First-principles data

compound; space group; case; theory; remark; result
Sr2CrTaO6; I4/m; -; r2SCAN+U and HSE06; -; highest polar longitudinal frequency 781 cm-1
Cu2HgO4; I41/amd, tetragonal; -; r²SCAN; -; "highest phonon frequency 680 cm-1; highest longitudinal phonon frequency at gamma 672 cm-1; mean phonon frequency 343 cm-1; Debye temperature of the mean phonon frequency 659 K; widest phonon gap 23 cm-1; zero point energy 63.9 meV/atom"
ordered FeSe1.5S0.5; Pm, monoclinic; -; r²SCAN; signs depend on the cell's orientation; "Pockels coefficient (r33) -0.27 pm/V; Pockels coefficient (r51) -0.17 pm/V; Pockels coefficient (r53) 0.15 pm/V; Pockels coefficient (r42) -0.10 pm/V"
double perovskite barium nickel tungstate; -; -; PBEsol+U; -; "electronic permittivity 5.04; ionic permittivity 15.9; refractive index 2.25; birefringence 0.000; reflectance below the gap 0.147; electronic polarisability 17.8 Å³ per formula unit"
CsMgBr3; P63/mmc; at 300 K; r2SCAN+rVV10; -; "cubic forces at classical thermal displacements percent of harmonic 24; four phonon percent of heat carrying phonons scattering 22; tunnelling percent of conductivity 11"
Ti4BN2; Cmcm, orthorhombic; -; r²SCAN; -; "plasma energy (a) 3.4 eV; plasma energy (b) 2.7 eV; plasma energy (c) 2.5 eV"
La8As3SeS4; R-3m, rhombohedral; -; r²SCAN; -; "plasma energy (a) 3.6 eV; plasma energy (c) 4.0 eV"
Hf3SiO8; I-42m, tetragonal; Hf 4f core level, reference: hafnium, in space group 194; r²SCAN; -; "binding energy from the valence band top 14.47 eV; binding energy shift 0.27 eV; initial state part of the shift -1.69 eV; screening part of the shift 1.96 eV"